{"compound": "Ag2Na", "space_group": "Fd-3m", "system": "neutral H interstitial defect, 24-atom supercell", "method": "r2SCAN meta-GGA", "near-Fermi-level density of states (DOS, window half-width ≈ 0.4 eV) [states/eV per atom]": 0.261}